With r²SCAN, we obtain for O on N's site next to P on Si's site in beta-Si3N4 [P63/m] (charge -2, on the N site with 3 Si at 1.73 Å) a Q_N (Bader, single atom at r = 1.7 Å from the defect centre) of -2.17 e, a Q_N (Bader, single atom at r = 1.8 Å from the defect centre) of -2.20 e, a Q_N (Bader, single atom at r = 2.2 Å from the defect centre) of -2.20 e, a partial charge q from Bader analysis of one Si atom 2.8 Å away from the defect center, the lower in signed value of 2 types there of 3.02 e, a net Bader charge of one silicon atom located 2.8 Å from the center of the defect, for the higher-valued of 2 kinds of site there of 3.12 e and a Si Bader charge (mean of 3 atoms, 3.0 Å from defect centre) of 3.09 e. Calculations on an N atom (in a molecule with no bond to the surface; bonded to 2 C and Hf; accepting an H bond from O; one of 4 alike) of intact adsorbed Hf(NEt2)4 on (101) surface of α-cristobalite SiO2 with a single-silanol density of 4.9 nm⁻² (adsorption density 0.61 nm⁻²) with r²SCAN on r²SCAN+rVV10 geometries (remark: at best metastable, as a reacted form is lower) yield an initial-state Bader charge of N (no core hole) of -1.32 e, a QTAIM charge of N in the presence of the core hole, including the hole's charge of -1.20 e, a Bader electrons gained by the adsorbate upon core-hole creation (overestimates the charge transfer) of 0.06 and a max–min spread in initial-state N 1s chemical shifts among like atoms of 0.48 eV.